At the ensemble Monte Carlo (on r²SCAN's valleys corrected by HSE06) level, chalcopyrite CuBSe$_2$ (I-42d) shows a v$_{drift}$ (electrons, F = 100 kV/cm) of 0.96 10⁷ cm/s.
At the ensemble Monte Carlo (on r²SCAN's valleys corrected by HSE06) level, Zn2GeSe4 (I-42m) shows a v$_{drift}$ (electrons, F = 100 kV/cm) of 0.44 10⁷ cm/s.
At the ensemble Monte Carlo (on r²SCAN's valleys corrected by HSE06) level, zinc-blende MgSe (F-43m) shows a v$_{drift}$ (electrons, F = 100 kV/cm) of 1.73 10⁷ cm/s.
At the ensemble Monte Carlo (on r²SCAN's valleys corrected by HSE06) level, α-SnSe (Pnma) (remark: with couplings borrowed from higher states) shows a v$_{drift}$ (electrons, F = 100 kV/cm) of 0.57 10⁷ cm/s.
At the ensemble Monte Carlo (on r²SCAN's valleys corrected by HSE06) level, chalcopyrite BeGeAs$_2$ shows a v$_{drift}$ (electrons, F = 100 kV/cm) of 0.69 10⁷ cm/s.
At the ensemble Monte Carlo (on r²SCAN's valleys corrected by HSE06, with an input set by hand) level, iridarsenite (IrAs$_2$) (bands: hse06, direction: fastest, kelvin: 300, field: 100, length: 50, mass: 0.5) (remark: with an input chosen by hand) shows a v$_{drift}$ (electrons, F = 100 kV/cm) of 0.41 10⁷ cm/s, a mean electron energy ⟨E⟩ (F = 100 kV/cm) of 0.105 eV, an electron ⟨v⟩ over the first 50 nm travelled at F = 100 kV/cm of 0.42 10⁷ cm/s and an electron mobility parallel to the electric field (Monte Carlo) of 85 cm2/V·s.
According to ensemble Monte Carlo (on r²SCAN's valleys corrected by HSE06), chalcopyrite ZnSiAs2 (I-42d) has a v$_{drift}$ (electrons, F = 100 kV/cm) of 0.77 10⁷ cm/s.
According to ensemble Monte Carlo (on r²SCAN's valleys corrected by HSE06), MgBeSn$_2$P$_4$ (I-4) has a v$_{drift}$ (electrons, F = 100 kV/cm) of 0.80 10⁷ cm/s.
At the ensemble Monte Carlo (on r²SCAN's valleys corrected by HSE06) level, pyrite-type MgSe2 (Pa-3) shows a v$_{drift}$ (electrons, F = 100 kV/cm) of 0.21 10⁷ cm/s.
According to ensemble Monte Carlo (on r²SCAN's valleys corrected by HSE06), ordered Mg$_{0.5}$Cd$_{0.5}$GeP$_2$ (I-4) has a v$_{drift}$ (electrons, F = 100 kV/cm) of 0.68 10⁷ cm/s.
At the ensemble Monte Carlo (on r²SCAN's valleys corrected by HSE06) level, ZnAs (Pbca) (remark: with couplings borrowed from higher states) shows a v$_{drift}$ (electrons, F = 100 kV/cm) of 0.54 10⁷ cm/s.
According to ensemble Monte Carlo (on r²SCAN's valleys corrected by HSE06), Ag$_2$BeSnS$_4$ (I-42m) has a v$_{drift}$ (electrons, F = 100 kV/cm) of 1.40 10⁷ cm/s.
At the ensemble Monte Carlo (on r²SCAN's valleys corrected by HSE06) level, defect chalcopyrite CdAl$_2$Te$_4$ (I-4) shows a v$_{drift}$ (electrons, F = 100 kV/cm) of 0.83 10⁷ cm/s.
At the Monte Carlo on r²SCAN's valleys level, Rb$_2$SnAs$_2$ (Ibam) (bands: r2scan, direction: fastest, kelvin: 300, field: 100, length: 50) shows a v$_{drift}$ (electrons, F = 100 kV/cm) of 0.20 10⁷ cm/s, a mean electron energy ⟨E⟩ (F = 100 kV/cm) of 0.149 eV, an electron ⟨v⟩ over the first 50 nm travelled at F = 100 kV/cm of 0.22 10⁷ cm/s and an electron mobility parallel to the electric field (Monte Carlo) of 130 cm2/V·s.
According to ensemble Monte Carlo (on r²SCAN's valleys corrected by HSE06), Al2SbAs (P-4m2) has a v$_{drift}$ (electrons, F = 100 kV/cm) of 1.03 10⁷ cm/s.